MgV2Cl6 (#12) by LDA (remark: not the ground state) → net magnetization 0.67 μ_B/atom
Hf2Co3Al (#65) by OFR2 → net magnetization 0.34 μ_B/atom